{"formula": "Sc2S2Te", "sg": "Immm, No. 71", "xc": "DFT-PBEsol", "remark": "doubtful", "ε_∞ (isotropic average)": 10.99, "average lattice thermal conductivity at room temperature [W m-1 K-1]": 5.316, "average κ_L at room temperature (isotopically pure) [W m-1 K-1]": 5.360, "static refractive index n(0) averaged over directions": 3.316}
{"formula": "Mg5CaP4", "sg": "P-3m1, No. 164", "xc": "vdW-DF3-opt2", "ΔE_f [eV atom⁻¹]": -0.9}